First-principles data

Calculations on hawleyite (CdS) (+2.4% uniaxial strain along [111]) with r2SCAN yield a static k value of 9. Experimentally, unstrained CdS (P63mc) has a static permittivity of 8.7 (300 K). With OFR2, we obtain for trigonal LaScNi₂Sn₂ (space group P3̄m1, no. 164) a volume of 20 Å3/atom. Calculations on RbMgH2F (space group P4/mmm) (+2.25% uniaxial strain along [110], other dimensions held) with PET-OMAD-S (machine-learned potential) yield a strain energy per atom of 1.785 meV/atom and a uniaxial stress (tension positive) of 1.824 GPa. Calculations on monoclinic RbC₂N₂Br (space group C2/m, no. 12) (-2.25% biaxial strain in the (001) plane) with G0W0+BSE yield a lowest direct exciton binding energy of 3.015 eV, a lowest dipole-allowed exciton energy of 6.315 eV and an index of refraction n at a wavelength of 589 nm accounting for electron-hole attraction of 1.568.